First-principles data

- GeSi (No. 164), (0001)-oriented surface: r2SCAN surface energy per unit area 1.30 J/m2